compound, symmetry, theory, E_f [eV per atom]
Hf2ZrTiN4, R-3m, r2SCAN, -1.90
AlRhO3, R3m, HSE06, -2.04
V12Co2GaSi, Fm-3, r2SCAN, -0.25
LiZn2SnO4, I-42m, r2SCAN, -1.60
DyCuZnAl2, I4mm, PBEsol, -0.44
nickel(IV) oxide, Fd-3m, r2SCAN+U, -0.68
GaSn2Br5, I4/mcm, r2SCAN+rVV10, -0.74
Sc3AsSe2, Immm, r2SCAN, -1.78
In3O, I4/mmm, r2SCAN, -0.75
BaSnSb2, I-42d, r2SCAN+rVV10, -0.56
PtWO4, Pnma, r2SCAN+U, -1.49
Na5VS4, P2_1/m, HSE06, -1.24
K3BaCoHf4O12, P3m1, r2SCAN+rVV10, -3.02
Hf4Al3SiC7, P3m1, r2SCAN, -0.64
NaIn2GaSe3, Pnnm, HSE06+D3, -0.74
V6GaSi, Pm-3, PBEsol, -0.36